First-principles data

r2SCAN+U gives the (001) surface of Y2CoF8 in C2/m (ending in half a plane of Co over F) a surface energy γ of 0.6 J m⁻².
r2SCAN gives the (010) surface of IrGe2 in C2/m (ending in half a plane of IrGe2 over IrGe2) a surface energy γ of 1.3 J m⁻².
r2SCAN predicts that a (001)-oriented surface of yttrium rhodium silicide YRh4Si2 in Pnma, no. 62 (terminated by 2 Rh, with Y beneath) has a surface energy γ of 1.8 J m⁻².
r2SCAN gives a gadolinium cuprate(311) slab in Cmce, no. 64 (terminated by a half-occupied layer of O, with 2 O and Gd2O beneath) a surface energy γ of 1.1 J m⁻².